Calculated properties

GGA-PBEsol predicts that ZnAl2O4 spinel [Fd-3m] (uniaxial strain ε = +2.4% along [001]) has a lowest zone-center optical phonon frequency (negative if imaginary) of 183.6 cm^-1, a κ_l,avg (300 K) of 25.72 W/m-K, a κ_L (⊥ c, 300 K) of 26.06 W/m-K, a lattice thermal conductivity κ_L along c at 300 K of 25.04 W/m-K and a directionally averaged lattice thermal conductivity at 300 K without isotope scattering of 26.38 W/m-K. When unstrained ZnAl2O4 (Fd-3m) is measured, the thermal conductivity is 27.3 W/(m K) (ceramic, 97.0% dense, xenon flash).